bixbyite indium oxide (Ia$\bar{3}$, No. 206), V$_\text{In}$, charge +1, spin 1, on the In site with 6 O at a mean 2.19 Å, about C1 symmetry, nucleus: In with 6 O at 2.13 to 2.20 Å, 2.17 Å from the atom with the most spin by DFT-HSE06 (remark: a lower, rearranged state exists; the state is in doubt) → quadrupole coupling eQVzz/h of ¹¹⁵In -117 MHz, field-gradient asymmetry η 0.42, net spin on the atom (in its Voronoi cell) -0.004 electrons, net s spin on the atom (in its PAW sphere) -0.005 electrons, net p spin on the atom (in its PAW sphere) -0.006 electrons, net d spin on the atom (in its PAW sphere) 0.003 electrons
dissociative electron attachment to gas-phase GeOBr$_{2}$ yielding GeBr$_{2}$⁻ + O by ωB97M-V//ωB97X-D3(BJ) (remark: not checked against measurements) → thermochemical threshold energy at 0 K 1.62 eV
OH-terminated amorphous HfO$_{2}$ (6.7 OH nm⁻²), reaction O-[C5H13O2Si]* + MoO2Cl2 → O-MoO2Cl* + [C5H13O2Si]Cl* at a full inhibitor layer of trimethoxy(propyl)silane (bound by Si(nPr)(OMe)3 + H* → SiC5H13O2* + CH4O; 2.5 per nm²), less one molecule per cell,, 10 Pa gas pressure, 1.19 nm² cell by transition-state theory on rev-vdW-DF2//r2SCAN+rVV10 (remark: not checked against measurements; one patch of a glass that a learned potential made; with estimated vibrations) → log10 of the rate constant of the reaction from the adsorbed state in s⁻¹ (400 °C) 2.1
reaction [Fe(H$_{2}$O)$_{6}$]³⁺ + C$_{4}$H$_{4}$O$_{4}$²⁻ ⇌ [Fe(C$_{4}$H$_{5}$O$_{4}$)(OH)(H$_{2}$O)$_{4}$]⁺ + H$_{2}$O in aqueous solution, ligand, in any protonation state: succinate by ωB97M-V/C-PCM//B3LYP-D4 with no outer waters (remark: the same calculation in ωB97M-V/SMD missed its lab check) → log10 of the binding constant at 25 °C 44.0
clean (110) surface of molybdenum, surface Mo atom (bonded to 10 Mo, and to O of the adsorbate; 0.1 Å above the adsorbate-free surface's top heavy atom; one of 3 alike) beside intact adsorbed Si(OEt)4, adsorbed at an areal density of 0.89/nm² by r2SCAN+rVV10 (remark: partly dissociated, with a bond stretched by over 18%) → shortest bond length Mo-Mo 2.67 Å, longest bond length Mo-Mo 3.19 Å, bond length Mo-O (to the adsorbate) 2.21 Å
bare amorphous InGaZnO4, C atom (bonded to H, 2 C and Ru; one of 10 alike) of intact adsorbed RuCp2, coverage 0.86 per nm² by HSE06 ΔSCF on r2SCAN+rVV10 geometries (remark: its lab check passed, but had no case like this; one small patch, and a learned potential made the glass; a bond of the surface opens) → core-level C 1s binding energy (from the vacuum level of the adsorbate-free surface, calibrated to one measured line) 291.42 eV
low-cristobalite SiO$_{2}$(101) carrying 4.9 single silanol (≡Si–OH) sites per nm², etch step (*O)2Si(OH)2 + HCOOH(g) → (*O)Si(OCHO)(OH)2 + *OH (HCOOH breaking the Si-O back bond; once the site has reacted with 1 H2O), cell area 1.63 nm² by transition-state theory on RPBE//r2SCAN+rVV10 (remark: r2SCAN+rVV10 missed its lab check on barriers) → log10 of the rate of crossing the barrier in s⁻¹ (from the gas at 1 Torr, per free site, 250 °C) -12.1, log10 of the rate of crossing the barrier in s⁻¹ (from the gas at 1 Torr, per free site, 600 °C) -7.1, log10 of the rate constant of crossing the barrier in s⁻¹ (from the adsorbed state, 25 °C) -13.8, log10 of the rate constant of crossing the barrier in s⁻¹ (from the adsorbed state, 250 °C) -2.7, log10 of the rate constant of crossing the barrier in s⁻¹ (from the adsorbed state, 600 °C) 3.2
the gas-phase dissociative ionization e⁻ + SnMe3I → SnMe2I⁺ + CH3 + 2 e⁻ by B2GP-PLYP-D3(BJ)//ωB97X-D3(BJ) (remark: not checked against measurements) → thermochemical threshold energy at 0 K 9.58 eV
ligand exchange [Pb(H$_{2}$O)$_{6}$]²⁺ + C$_{6}$H$_{4}$N$_{3}$⁻ ⇄ [Pb(C$_{6}$H$_{4}$N$_{3}$)(H$_{2}$O)$_{4}$]⁺ + 2 H$_{2}$O in aqueous medium, ligand, in any protonation state: benzotriazole by ωB97M-V/SMD//B3LYP-D4 with 12 explicit outer waters (remark: this method missed its lab check; the method's mean absolute error on like measurements is 1.8 log units; a structure keeps a stray imaginary mode) → log10 of the binding constant at 25 °C 3.1, standard Gibbs energy of reaction at 25 °C -18.0 kJ/mol
gas-phase ion-pair formation e⁻ + GaH2(OMe) → GaH(OMe)⁺ + H⁻ + e⁻ by CCSD(T)//ωB97X-D3(BJ) (remark: not checked against measurements) → thermochemical threshold energy at 0 K 9.74 eV
gaseous CoCl(tmeda), name: chloro(tetramethylethylenediamine)cobalt by ωB97M-V//ωB97X-D3(BJ) (remark: not checked against measurements) → adiabatic ionization energy 5.49 eV
(0001) face of bare ruthenium, ordered monolayer of the thiol C7H8S (R-SH → RS* + ½ H2, R = benzyl), surface density 3.97 molecules per nm², 2 in each cell by r2SCAN+rVV10 on rev-vdW-DF2 geometries (remark: not checked against measurements) → reaction energy per molecule (from the uncoated surface and the gas, negative if favourable) -2.78 eV, work function of the uncoated surface 5.18 eV
alpha-alumina, Nb$_\text{Al}$, defects with charge -1 and 3 unpaired electrons, no phonon scattering by free carriers, mean over crystal directions by r2SCAN + T-matrix and Boltzmann transport (remark: this method missed its lab check on dopants that give free carriers; the defect's scattering is probably a little low; leaves out scattering by the defect's spin or reorientation) → lattice thermal conductivity at 300 K (1e17 defects/cm³) 39.5 W/(m K), lattice thermal conductivity at 300 K (1e18 defects/cm³) 39.3 W/(m K), lattice thermal conductivity at 300 K (1e19 defects/cm³) 37.4 W/(m K), lattice thermal conductivity at 300 K (1e20 defects/cm³) 28.3 W/(m K), lattice thermal conductivity at 300 K (1e21 defects/cm³) 13.7 W/(m K)
substrate-free Hf$_{0.5}$Zr$_{0.5}$O$_{2}$ film with a thickness of 6 cation layers, cut parallel to the (100) plane of the polar Pca21 crystal, polar axis: c, cation order: alternating Hf/Zr planes, biaxial strain: -3%, adsorbates: none by r2SCAN+rVV10 (remark: the same calculation in HSE06 missed its lab check; the k-mesh can miss a band edge) → ionisation energy (from the bulk band edge, polarization's positive face) 7.97 eV, ionisation energy (from the bulk band edge, polarization's negative face) 8.15 eV
Si(100)-(2×1), with one H on each dimer atom, trimethoxy(propyl)silane adsorbed, 1.18 nm² cell by r2SCAN+rVV10 → shortest distance from the molecule's H to the surface's H 2.25 Å
interstitial hydrogen close to the interface of SiO$_{2}$ with the (1$\bar{1}$00) face of 4H-SiC, 2.9 Å into the 4H-SiC from interface 1, bonded to 1 C + 1 Si at charge +1, bonded to 3 Si at charge -1, Fermi level at the VBM of 4H-SiC, against H2 molecules by HISS (remark: one site in one model; its depth differs with its charge; not checked against measurements) → formation energy (charge -1) 4.67 eV